DFT results

Al3CuNi (space group P3m1); r2SCAN; density 4.82 g/cm³; energy above competing phases -10 meV/atom; cohesive energy 4.32 eV/atom; states at Fermi level 0.19 per eV per atom
AsBa35GdGe15O4 (space group Pm); r2SCAN; formation energy -0.9 eV/atom